Simulation summary

With DFT (PBEsol), we obtain for Pd3Al7 (Im-3m) a density of states within about 0.4 eV of the Fermi energy of 0.242 states/eV per atom.

Calculations on PdNiAuZn (F-43m) with PET-OMat-S (machine-learned potential) (remark: without LO-TO splitting) yield a highest-frequency Γ mode without LO–TO splitting of 187 cm⁻¹.

Calculations on a two-dimensional crystal of MoSnSe4 with DFT (PBE) yield a density of states within about 0.2 eV of the Fermi energy of 0.587 states/eV per atom.

With DFT (r2SCAN), we obtain for ordered YSc1.5In0.5N3 (C2/m) an E_form of -1.69 eV per atom.

Calculations on BaAl2PbO6 (P4/mmm) with PW91 yield an E_form of -2.25 eV per atom.

With DFT (PBE), we obtain for ordered InP0.4As0.6 (Imm2) (+2% biaxial strain in the (010) plane) a maximum first-shell bond length around indium of 2.698 Å and an out-of-plane strain ε_⊥ for the (010) orientation of -1.239 %.

Calculations on Sr2LaNbO6 (I4/m) with revTPSS (remark: doubtful) yield a harmonic mean of the directional hole effective masses of 2.147 mₑ.

With DFT (PBEsol), we obtain for MnCoNi2 (Pmm2) (-1.5% biaxial strain in the (001) plane) a unit cell dimension a of 3.426 Å, a b of 3.443 Å, a lattice parameter c of 10.59 Å, a D_calc of 9.224 g cm⁻³, an average nearest-neighbor distance of 2.429 Å and a minimum first-shell distance around Ni of 2.429 Å.

Calculations on Hf3N4 (I-43d) with DFT (PBEsol) yield a lowest optical phonon frequency at Γ (imaginary shown as negative) of 57.26 cm⁻¹, a relative permittivity ε_r (electronic contribution, averaged over directions) of 6.532, a static refractive index n(0) averaged over directions of 2.556 and a double refraction (n_e − n_o) of 0.000.

With PET-MAD-S 1.6 (machine-learned potential), we obtain for ordered CaMo0.5W0.5O4 (I-4) a K_0 of 85 GPa.

Calculations on SbNbO4 (P21/c) with TPSS (remark: doubtful: it includes the strain energy of another functional's geometry) yield an E_form of -2.14 eV per atom.

Calculations on ordered In0.25Al0.75P0.5As0.5 (Pmm2) (at 0.5 GPa) with GFN1-xTB (tight binding) yield a V/N of 22.5 Å³/atom.

With SCAN, we obtain for CaCO3 (Pnma) a conduction-band effective mass of 1.30 mₑ.

Calculations on Hf4TiCN4 (R3m) (-1.5% biaxial strain in the (0001) plane) with DFT (PBE) yield a density of states within about 0.2 eV of the Fermi energy of 0.298 states/eV per atom.

With DFT (r2SCAN), we obtain for alpha-Zr2N2S a conduction-band effective mass of 0.43 mₑ.

Calculations on Ge2As2Te5 (P-3m1) with HSE06@PBE yield a calculated smallest valence-to-conduction band gap at the same k-point of 0.576 eV.